DFT results

With r2SCAN, we obtain for an O atom (bonded to 1 Ga and 2 Zn; 2.82 Å from the defect) at interstitial H (charge -1; as H on metal; nearest metals In at 1.8 Å, Zn at 2.0 Å, Ga at 2.9 Å, Ga at 3.0 Å and Ga at 3.2 Å) in amorphous InGaZnO4 (remark: not checked against measurements; a learned potential made the glass; usually not the lowest form at this charge; includes a lasting rearrangement of the glass; without the cell's charged background, about 0.2 eV higher per unit of positive charge; with the core hole its sign may differ) an initial-state O 1s binding energy relative to the average for oxygen in the defect-free film of -0.86 eV and an initial-state O 1s core-level binding energy shift relative to the same atom in the defect-free structure of -0.17 eV.